the gas-phase addition OsO4 + H2O → OsO3(OH)2
functional: CCSD(T)//ωB97X-D3(BJ)
remark: not checked against measurements
reaction enthalpy at 298 K: 81.2 kJ/mol